Calculated properties

- bare β-Si3N4(0001), etch step CHF3(g) → CHF (on 1 N) + 2 F (each on 1 Si), with the surface's Si-N parted (CHF3 breaking its C-F bond), 1.50 nm² cell: transition-state theory on RPBE//r²SCAN+rVV10 (remark: not checked against measurements; the surface is metastable, as it has a lower form) log base 10 of the number of barrier crossings per second per open site from the gas at 600 °C and 1 Torr 0.7
- amorphous SiO2 with 4.1 OH/nm², 3-hexyne adsorbed, surface cell area 1.45 nm²: optB88-vdW//r²SCAN+rVV10 (remark: not checked against measurements; one patch of a glass that a learned potential made; the slab has a lower form) molecular adsorption energy (negative if bound) -1.01 eV
- clean InN(10-10) surface, reaction In(CH3)3(g) → In(CH3)2* + CH3* (dissociative adsorption; In(CH3)2 goes to the N atom and CH3 to the In atom) at two bonded surface atoms (bare In and bare N), 1.61 nm² supercell: rev-vdW-DF2//r²SCAN+rVV10 (remark: not checked against measurements) E_ads before reaction (negative = bound) -1.62 eV, reaction energy from separated reactants to product -2.27 eV
- aqueous cleavage of the Si-H bond of Si(SiH3)(NH2)(OH)-H (a cluster model of silicon with nitrogen) by water, neat H₂O, associative path, 3 added explicit H₂O: ωB97M-V/SMD//B3LYP-D4 (remark: this method missed its lab check; probably overstates the barrier, as another protonated group would leave first) overall free-energy barrier ΔG‡ (25 °C, largest climb from the reactants or any earlier minimum) 86.6 kJ/mol, log10 of the per-bond transition state theory rate in s⁻¹ at 25 °C in pure H2O -2.4
- gas-phase ZrF(OH)⁺ production via e⁻ + ZrF(OH)2 → ZrF(OH)⁺ + OH + 2e⁻: r²SCAN-D4//ωB97X-D3(BJ) (remark: not checked against measurements) thermochemical threshold Eth(0 K) 12.25 eV
- c-Si, interstitial boron (B_i) diffusion, path: the lowest for long-range travel, charge +1: DFT-r2SCAN (remark: a rival form or path lies close; this method missed its lab check) migration energy Em at ΔV/V0 = -1.5% (hydrostatic) 0.894 eV, migration energy Em at ΔV/V0 = +1.5% (hydrostatic) 0.608 eV, diffusion barrier with -2% equibiaxial strain applied in the (001) plane (most favourable orientation) 0.969 eV, diffusion barrier with +2% equibiaxial strain applied in the (001) plane (most favourable orientation) 0.487 eV, Em under [110] uniaxial stress at -1% strain (most favourable orientation) 0.787 eV, Em under [110] uniaxial stress at +1% strain (most favourable orientation) 0.661 eV
- gaseous InMe(OAc)⁺, singlet, cation of: (acetato)(methyl)indium: ωB97X-D3(BJ) In Hirshfeld charge 1.00 e, Hirshfeld (stockholder) charge of the coordinated methyl group 0.07 e, Hirshfeld charge on the acetato ligand -0.07 e
- amorphous Al2O3 with 7.2 OH/nm², reaction O-H* + MoO2Cl2 → O-MoO2Cl* + HCl at a full inhibitor layer of (dimethylamino)trimethylsilane (bound by SiMe3(NMe2) + H* → SiC3H9* + C2H7N; 2.7 per nm²), less one molecule per cell,, surface cell area 1.11 nm²: HSE06-D3(BJ)//r²SCAN+rVV10 (remark: not checked against measurements; one patch of a glass that a learned potential made; the slab has a lower form) ΔE‡ relative to the separated reactants -0.86 eV, ΔE‡ (from the adsorbed state) 0.73 eV, reaction energy from the separated reactants to the adsorbed products -1.25 eV, ΔE_rxn (separated reactants → separated products) -0.95 eV
- gas-phase reaction SiI4 → SiI3 + I: ωB97M(2)//PBE0-D3(BJ) reaction enthalpy for bond cleavage at 298 K 275.0 kJ/mol
- pair of neutral Be and Ga atoms in vacuum, classical trajectories on the repulsive branch of the lowest potential curve found, at the stated c.m. energy: scalar-relativistic PBE0 (remark: not checked against measurements) elastic momentum-transfer cross section Qm at 100 eV 1.87 Å², elastic momentum-transfer cross section Qm at 300 eV 0.981 Å², elastic momentum-transfer cross section Qm at 1000 eV 0.410 Å², elastic momentum-transfer cross section Qm at 3000 eV 0.160 Å²
- gas-phase dissociative ionization e⁻ + Pd(hfac)2 → Pd(hfac)⁺ + hfac + 2 e⁻, hfac: hexafluoroacetylacetonato: PBE0-D3(BJ)//ωB97X-D3(BJ) (remark: not checked against measurements) thermochemical threshold Eth(0 K) 12.19 eV
- bare W(110), surface W atom (bonded to H and 10 W, and to S of the adsorbate; 0.1 Å above the adsorbate-free surface's top heavy atom) beside reacted PhSH (split into C6H5S (on W) and H (on W)), coverage 0.88 per nm²: RPBE ΔSCF on r²SCAN+rVV10 geometries (remark: its lab check passed, but had no case like this; other products may be lower) W 4f7/2 core-level binding energy relative to EF (calibrated against one experimental peak) 31.32 eV, W 4f7/2 CLS relative to the substrate component -0.07 eV
- Si0.5Ge0.5(100)-(2×1) with the dangling bond of each dimer atom saturated by one H, (dimethylamino)trimethylsilane adsorbed, A = 1.22 nm², P = 10 Pa: transition-state theory on optB88-vdW//r²SCAN+rVV10 (remark: not checked against measurements; one random arrangement of the alloy) log10(equilibrium coverage) of the molecularly adsorbed species at 250 °C, as a fraction of sites and with reactions neglected -7.6
- single H substituting for one O in amorphous Ga–Zn oxide of composition Ga:Zn = 5:1, total charge 0, r(H–Ga) = 1.68 Å, r(H–Zn) = 1.82 Å, r(H···O) = 2.50 Å to the nearest O: DFT-r2SCAN (remark: a learned potential made the glass) q_Bader(H) -0.45 e
- CH2C(C)C(CH3)CO* + O* → CHC(C)C(CH3)CO* + OH* step on the (10-15) surface of Ru: harmonic transition-state theory on optB88-vdW//rev-vdW-DF2 (remark: the same calculation in rev-vdW-DF2 missed its lab check on barriers; the barrier may be far too high, as the path may not begin at the reactant's lowest pose) log10 of the forward rate constant in s⁻¹ at 200 °C, per site at unit coverages -10.6, log10 of the forward rate constant in s⁻¹ at 300 °C, per site at unit coverages -6.4, log10 of the forward rate constant in s⁻¹ at 400 °C, per site at unit coverages -3.4, log10(k_rev/s⁻¹) at 300 °C, per site at unit coverages -3.3
- NH2 adsorbed on Rh(111) precovered with 1.3 acac per nm², 1.57 nm² cell, acac: acetylacetonate: rev-vdW-DF2 Bader charge on the adsorbate (net) -0.22 e, ΔWF on adsorption -0.19 eV, upper end of the adsorbate's harmonic vibrational spectrum 3412 cm⁻¹